First-principles data

Formula	Symmetry	Method	Result
Zr2PI2	P-3m1	r2SCAN+rVV10	Zr 4d contribution to N(E_F) in states per eV per Zr atom 0.48; P 3p contribution to N(E_F) in states per eV per P atom 0.025; I 5p contribution to N(E_F) in states per eV per I atom 0.064
Ni21Zn2B20	I4/mmm	DFT (r2SCAN)	spectral position of the reflectivity minimum 660 nm; reflectivity at the dip 43 %
TaRuBe	P-62m	DFT (r2SCAN)	formation energy -0.55 eV atom⁻¹
InCrSnCl6	P312	r2SCAN+U+rVV10	Cr NQCC (absolute value) 0.404 MHz; highest nuclear quadrupole resonance frequency of chromium 0.202 MHz; V_zz at the Sn nucleus 3.88 ×10²¹ V/m²; asymmetry parameter η of the Sn EFG tensor 0.02; V_zz at the Cl nucleus -9.92 ×10²¹ V/m²; asymmetry parameter η of the Cl EFG tensor 0.99
K3LaU2S6	C2/m	r2SCAN+rVV10	nearest-neighbour U–S distance 2.83 angstrom; nearest-neighbour La–S distance 2.90 angstrom; nearest-neighbour K–S distance 3.17 angstrom
CaCu4Si2	Cmmm	DFT (r2SCAN)	ε_2^inter(3 eV) 10; ε_2^inter(5 eV) 8.0
MnFeGa2	P4/mmm	DFT (r2SCAN)	C11 171 GPa; C12 114 GPa; C13 84.3 GPa; C33 190 GPa; C44 82.3 GPa; C66 110 GPa
Na2SmBiS4	P2/m	DFT (r2SCAN)	electron DOS mass m_de 0.90 m_e; effective conduction band density of states (300 K) 2.2e+19 cm^-3; energy separation between the two lowest conduction bands 0.25 eV; effective mass (holes) 0.61 m_e; hole DOS mass m_dh 0.81 m_e; hole effective density of states (Nv) at 300 K 1.8e+19 cm^-3
K5NpO6	C2/m	DFT (r2SCAN)	mean Bader atomic volume of potassium 20.0 Å³; mean Bader atomic volume of neptunium 13.4 Å³; mean Bader atomic volume of oxygen 16.9 Å³
Pa2ZnAl3	P63/mmc	DFT (r2SCAN)	CIE 1976 lightness 81; CIELAB a* 2; CIELAB b* 2; C* value in CIELAB color space 3
Cs2Pa3PuO12	R-3m	DFT (r2SCAN)	net magnetization 0.00 μB/atom
AuInSnSe3	Cmcm	r2SCAN+rVV10 shifted to the HSE06 gap	calculated absorption onset energy minus bandgap 0.12 eV; lowest photon energy with direct absorption coefficient α_dir ≥ 10 μm⁻¹ 1.87 eV; coefficient of direct absorption for 589 nm light 22 per μm; ideal solar cell efficiency for a 0.5 μm thick absorber with direct absorption only 17.7 %
CaCu2GeSi	I4mm	DFT (r2SCAN)	Cu NQCC (absolute value) 0.520 MHz; highest nuclear quadrupole resonance frequency of copper 0.261 MHz; V_zz at the Ge nucleus 2.59 ×10²¹ V/m²; asymmetry parameter η of the Ge EFG tensor 0.00; Ge NQCC (absolute value) 12.3 MHz; highest nuclear quadrupole resonance frequency of germanium 2.04 MHz
Na2BaSi4	Ima2	DFT (r2SCAN)	mean atoms-in-molecules (AIM) charge on Na 0.82 e; mean atoms-in-molecules (AIM) charge on Ba 1.32 e; mean atoms-in-molecules (AIM) charge on Si -0.74 e
La4ZnGa2	R-3m	DFT (r2SCAN)	modulus of rigidity 16.3 GPa; elastic modulus (E) 43.5 GPa; lateral contraction ratio ν 0.33; ρ_calc 6.14 g/cm3; bulk modulus 43.3 GPa; A^U 0.69
CoNi2GeH	P4/mmm	DFT (r2SCAN)	formation energy -0.12 eV atom⁻¹